Simulation summary

HISS gives N_O near the a-HfO2/a-InGaZn4O7 interface (4.0 Å into the amorphous InGaZn4O7 from interface 2, at a site bonded to 1 Ga + 2 Zn) (remark: one site in one model; includes a wider rearrangement of the stack; not converged with the cell's size; an unsure charge correction; the same calculation in HSE06 missed its lab check) a transition level above valence band of amorphous InGaZn4O7 (+5/+2) of 2.22 eV.
HISS gives C replacing O, plus added H, near the interface of an amorphous Al2O3 layer on amorphous InGaZn4O7 (1.9 Å into the amorphous InGaZn4O7 from interface 1) (remark: one site in one model; a metastable level in HSE06; the passivant doesn't stay bonded at the defect; includes a wider rearrangement of the stack; the same calculation in HSE06 missed its lab check) a transition level above valence band of amorphous InGaZn4O7 (+4/+3) of 1.88 eV and a transition level above valence band of amorphous InGaZn4O7 (+1/0) of 2.05 eV.